Se substituting for P (site 4 of 8) in TlP5 (space group Pmc21) (1 in 20) was studied in DFT (PBEsol), where its energy of substitution equals 0.21 eV. Ge substituting for Si in CoAl6Si2 (space group P31m) (1 in 12) was studied in BLYP, where its average DOS within approximately ±0.4 eV of the Fermi level equals 0.256 states/eV per atom. HfCa3Sr3O8 (space group No. 12) was studied in DFT (PBEsol), where its V/N equals 15.7 Å³/atom. C_{Si}^0 (site 2 of 3) in WNbSi3C5 (space group No. 156) (40-atom cell, from the pure elements) was studied in MACE-MPA-0 (machine-learned potential), where its energy of formation equals 4.17 eV. The (100) surface of Pb2CdS3 (space group Imm2) (6.3 Å film) was studied in DFT (r2SCAN) (remark: doubtful), where its E_vac − EF equals 4.43 eV. Al2InY (space group No. 123) was studied in HSEsol, where its V/N equals 20.3 Å³/atom. Ca2Pd6Ga (space group C2/m) was studied in DFT (r2SCAN), where its lattice parameter a equals 9.708 Å, its lattice parameter b equals 5.663 Å, its cell length c equals 6.106 Å, its calculated density equals 8.061 g cm⁻³, its average distance from each atom to its closest neighbor equals 2.587 Å and its β angle of the conventional unit cell equals 104.6 degrees. Within DFT (PBEsol), Cd_{Ga} in GaIn2Sb3 (space group No. 12) (1 in 4) is found to have an energy of substitution of 0.07 eV.